Task: estimate the r2SCAN with HSE06 band edges result for Tb_Mg in β-MgMoO4 (site 4i at 0.2 0 0.36) (remark: further charges may be stable).
Answer: number of unpaired non-4f electrons (q = +1) 0.00 and number of unpaired non-4f electrons (q = 0) 1

Task: estimate the r2SCAN with HSE06 band edges result for Li_i in Li4O5W (space group No. 2) (remark: further charges may be stable).
Answer: PL FWHM (300 K, hole capture, initial charge 0) 0.75 eV

Q: What does r2SCAN with HSE06 band edges give for N_O in CuGaOS (space group No. 14) (in the growth that favours it most)?
A: The formation energy with the Fermi level at midgap is 1.72 eV.

Q: What does DFT-r2SCAN give for an Er3FeSi3(20-1) slab (space group No. 12) (Er-terminated, with Er2Si beneath) (remark: 4f moments left out)?
A: The local magnetic moment of the topmost Fe atoms is 2.21 μ_B.

Task: estimate the DFT-r2SCAN result for a GePd2SiY(001) slab (space group No. 107) (terminated by a half-occupied layer of Ge, with Y beneath and, on the other side, terminated by a half-occupied layer of Ge, with 2 Pd beneath).
Answer: mean surface energy γ 1.36 J/m2 and average tensile surface stress (τ11 + τ22)/2 1.5 N/m

Task: estimate the r2SCAN with HSE06 band edges result for Li_Ca in gamma-Ca2O4Si (site 4a at 0 0 0, in the growth that favours it most) (remark: further charges may be stable).
Answer: defect formation energy at the valence band maximum (q = +1) 2.32 eV, defect formation energy at the valence band maximum (q = 0) 1.39 eV and defect formation energy at the valence band maximum (q = -1) 3.14 eV

Q: What does DFT-r2SCAN give for the (100) surface of Ni2FeO4 (space group Fd-3m) (ending in Ni2O4 over Fe)?
A: The WF is 5.77 eV.

Task: estimate the r2SCAN+rVV10 result for Ge4As2Te7 (space group R-3m).
Answer: formation enthalpy -0.01 eV atom⁻¹

Task: estimate the DFT-HSE06 result for a stannite CuGaSe4Zn2(101) slab (space group No. 121) (terminated by a half-occupied layer of Cu, with Se beneath, from the bulk band edges).
Answer: E_vac − E_CBM 4.01 eV

Task: estimate the DFT-r2SCAN result for the (V_Zn–Na_Zn) defect complex in zinc-blende SZn (space group No. 216) (remark: the host may rearrange around Na_Zn–v_Zn(0); Na_Zn–v_Zn can rearrange into a lower defect).
Answer: acceptor level (0/-1) above Ev 0.24 eV

Task: estimate the DFT-r2SCAN result for a Cu3LaPt2(001) slab (space group No. 65) (LaCu2-terminated, with Pt2Cu beneath).
Answer: WF 3.87 eV

Q: What does DFT-HSE06 give for Ba_C in 4H-CSi (site 2b at 1/3 2/3 0.44) (remark: further charges may be stable)?
A: The ZPL energy for hole capture by the +1 charge state is 1.86 eV, the lattice reorganization energy λ (h⁺ capture, initial q = +1) is 0.19 eV, the mean phonon energy of the q → q + 1 hole-capture transition with q = +1 is 80 meV, the lower bound on the HR factor for hole capture at charge +1 is 2.3, the classical activation energy for non-radiative capture of a hole by the defect with charge +1 is 3.74 eV and the PL peak position for radiative hole capture by the +1 charge state is 1.67 eV.